Task: estimate the DFT-HSE06 result for Na2GeMoN4 (I-4, No. 82).
Answer: calculated smallest direct gap 3.177 eV

Q: What does PBE0 give for the Hf-Au-In compound HfAuIn (F-43m, No. 216) (ε_biax = +2% in the (001) plane)?
A: The calculated smallest direct gap is 1.649 eV.

Task: estimate the DFT-r2SCAN result for CuAlSTe (Cc, No. 9).
Answer: calculated smallest direct gap 1.823 eV

Task: estimate the HSEsol result for RbBaSb (P63/mmc).
Answer: calculated smallest direct gap 1.079 eV and hole mass (harmonic mean over directions) 0.180 m_e